Simulation summary

crystal & space group & case & method & remark & formation enthalpy [eV/atom] \\
\hline
HfZrCN & P-6m2 & 2/2 superlattice & DFT-PBE & - & -1.22 \\
CoNiPtCu3 & P3m1 & 2/2 superlattice & DFT-r2SCAN & doubtful: it includes the strain energy of another functional's geometry & 0.03 \\
TaWSe4 & P-6m2 & - & DFT-PBE & doubtful: it includes the strain energy of another functional's geometry & -0.66 \\
AlInGa2Sb4 & P3m1 & 2/2 superlattice & DFT-PBE & - & -0.12 \\
PtNiZn2 & Pmmm & - & DFT-PBEsol & doubtful: it includes the strain energy of another functional's geometry & -0.40 \\
Zn2TeSe & P3m1 & - & PET-MAD-S 1.6 (machine-learned potential) & - & -0.70 \\
CuPt-ordered In0.5Ga0.5Sb & - & - & r²SCAN+D4 & doubtful: it includes the strain energy of another functional's geometry & -0.18 \\
VCrS4 & I-4 & 1/1 superlattice & TPSS & doubtful: it includes the strain energy of another functional's geometry & -0.43 \\